ZrWSi2 (space group Pmmm), at 9 GPa by r2SCAN -> calculated band-gap energy 0.0 eV
magnesium zinc selenide (MgZn5Se6) (space group P3m1) by HSE06@PBE -> calculated band-gap energy 2.6 eV
C, 2D sheet, uniaxially strained in-plane by +1%, normal to a shortest lattice vector, remaining dimensions unchanged by WC -> calculated band-gap energy 0.0 eV
Cd3SeTe2 (space group P3m1), -1.2% uniaxial strain along [0001] by GLLB-SC -> calculated band-gap energy 1.1 eV